Simulation summary

Task: estimate the PBEsol result for InBSb2 [P3m1].
Answer: volumetric mass density 6.057 g/cc, average nearest-neighbor distance 2.429 Å, lattice parameter a 4.043 Å, cell parameter along the c axis 7.149 Å and mean B-site bond distance (CN = 4) 2.390 Å

Task: estimate the PBEsol result for tetragonal BaZrO2Se [P4/mmm] (remark: without LO-TO splitting).
Answer: ω_max(Γ) 334 cm-1

Q: What does vdW-DF-C09 give for tetragonal SrSnTi2O6 [P4/mmm]?
A: The calculated lowest direct band-gap energy E_dir is 1.695 eV.

Task: estimate the revPBE result for cubic Na3SbTe4 [Pm-3m] (on the lattice of Ag3SbTe4) (remark: doubtful).
Answer: mean density of states in a window of roughly ±0.2 eV centred on EF 0.649 states/eV per atom